{"compound": "monoclinic ZrO2", "space_group": "P21/c", "system": "Cl on O's site next to a vacancy of O, charge +2, spin 1/2, on the O site with 3 Zr at a mean 2.09 Å and the O site with 3 Zr at a mean 2.09 Å, about C1 symmetry, nucleus: Zr with 6 O at 2.03 to 2.28 Å, 3.48 Å from the atom with the most spin", "method": "PBEsol on HSE06 geometries", "remark": "hardly checked against measurements for such a metal; the orbital term is left out, and may be large; the isotropic part lacks core polarization", "axial ⁹¹Zr hyperfine coupling b (A∥ = a + 2b) [MHz]": -10.8}
{"compound": "ordered Hf0.5Zr0.5O2", "space_group": "Pc, no. 7", "system": "scandium–strontium complex (Sc_Hf–Sr_Hf), polar orthorhombic phase, Hf and Zr in alternate (001) planes, charge 0, spin 1/2, about C1 symmetry, nucleus: Zr with 7 O at 2.01 to 2.29 Å, 4.04 Å from the atom with the most spin", "method": "DD-PBE0 on HSE06 geometries", "remark": "a lower, rearranged state exists; the isotropic part lacks core polarization", "axial ⁹¹Zr hyperfine coupling b (A∥ = a + 2b) [MHz]": -5.41}